- As2CuLuMg in P3m1: r²SCAN, on the structure from HSE06, of the electrons alone, at long wavelengths refractive index in r2SCAN 3.566, birefringence in r2SCAN 0.006
- B5H9La4O10 in C2: r²SCAN, on the structure from HSE06, of the electrons alone, at long wavelengths refractive index in r2SCAN 1.826, birefringence in r2SCAN 0.019
- monoclinic FOSc: r²SCAN, on the structure from HSE06, of the electrons alone, at long wavelengths refractive index in r2SCAN 1.871, birefringence in r2SCAN 0.178
- O5Tl4W in P-1: r²SCAN, on the structure from HSE06, of the electrons alone, at long wavelengths refractive index in r2SCAN 2.536, birefringence in r2SCAN 0.403
- beta-GaO(OH) in Pmn21: r²SCAN, on the structure from r²SCAN+D4, of the electrons alone, at long wavelengths refractive index in r2SCAN 1.911, birefringence in r2SCAN 0.022 [experiment: GaO(OH) (orthorhombic, Pnma): refractive index 1.84]
- As2Be in I4122: r²SCAN, on the structure from r²SCAN+rVV10, of the electrons alone, at long wavelengths refractive index in r2SCAN 3.910, birefringence in r2SCAN 0.280
- BBe3F16K4Li3 in Cc: r²SCAN, on the structure from r²SCAN+rVV10, of the electrons alone, at long wavelengths refractive index in r2SCAN 1.309, birefringence in r2SCAN 0.001
- Mg8H15F in Cm: r²SCAN, on the structure from HSE06, of the electrons alone, at long wavelengths refractive index in r2SCAN 1.559, birefringence in r2SCAN 0.200
- BiO4Ta in P2/c: r²SCAN, on the structure from HSE06, of the electrons alone, at long wavelengths refractive index in r2SCAN 2.390, birefringence in r2SCAN 0.196
- Li2O3Ti in Imm2: r²SCAN, on the structure from HSE06, of the electrons alone, at long wavelengths refractive index in r2SCAN 2.130, birefringence in r2SCAN 0.385
- F8H22Mg15 in C2/m: r²SCAN, on the structure from HSE06, of the electrons alone, at long wavelengths refractive index in r2SCAN 1.479, birefringence in r2SCAN 0.206
- As5O18Sb7 in Pc: r²SCAN, on the structure from HSE06+D3, of the electrons alone, at long wavelengths refractive index in r2SCAN 2.106, birefringence in r2SCAN 0.211